When orthorhombic Pca2₁ HfO2 ((011) epitaxial film, in-plane biaxial strain -1%) is calculated with r2SCAN+rVV10, the mean Bader charge of Hf is 2.73 e and the mean Bader charge of O is -1.36 e.

We ran r2SCAN+rVV10 on orthorhombic Pca2₁ Hf0.5Zr0.5O2 ((001) thin film under -2% biaxial strain, one quasirandom Hf16Zr16O64 supercell) and found that its mean Bader charge of Hf is 2.73 e, its mean Bader charge of Zr is 2.69 e and its mean Bader charge of O is -1.35 e.